gaseous MoCl3(OEt), name: trichloro(ethoxo)molybdenum
functional: binary-encounter-Bethe (BEB) theory on Hartree-Fock orbitals with an ωB97M-V threshold
remark: not checked against measurements; Hartree-Fock's electronic state may differ from DFT's
total ionisation cross section σ_ion for 10 eV electrons: 0.117 Å²
total ionisation cross section σ_ion for 12 eV electrons: 0.304 Å²
total ionisation cross section σ_ion for 15 eV electrons: 1.69 Å²
total ionisation cross section σ_ion for 20 eV electrons: 5.94 Å²
total ionisation cross section σ_ion for 30 eV electrons: 12.2 Å²
total ionisation cross section σ_ion for 50 eV electrons: 17.6 Å²

gaseous IrBr2, name: iridium dibromide
functional: binary-encounter-Bethe (BEB) theory on Hartree-Fock orbitals with an ωB97M-V threshold
remark: not checked against measurements; Hartree-Fock's electronic state may differ from DFT's
total ionisation cross section σ_ion for 10 eV electrons: 0.0132 Å²
total ionisation cross section σ_ion for 12 eV electrons: 0.307 Å²
total ionisation cross section σ_ion for 15 eV electrons: 2.21 Å²
total ionisation cross section σ_ion for 20 eV electrons: 5.35 Å²
total ionisation cross section σ_ion for 30 eV electrons: 9.23 Å²
total ionisation cross section σ_ion for 50 eV electrons: 12.0 Å²